DFT (r2SCAN) predicts that the (110) surface of CaGdPt2 (P4/mmm) has a work function of 3.1 eV.
G₀W₀@r2SCAN gives Li4Ba6Mg2NF17 (Cmmm) a computed E_g^QP (G₀W₀) of 4.19 eV.
When V2O5 (Pmmn) is measured, the density is 3.357 g/cm³ and the cohesive energy is 5.68 eV per atom (atomization enthalpy at 298 K, from measured heats, thermochemical cycle). DFT (r2SCAN) gives gamma′-V2O5 a density ρ of 3.13 g/cm3 and an E_coh of 5.82 eV atom⁻¹.
DFT (r2SCAN) predicts that monoclinic Ag2PbSe3 (Cc, monoclinic) has an atomic volume of 29 A^3/atom.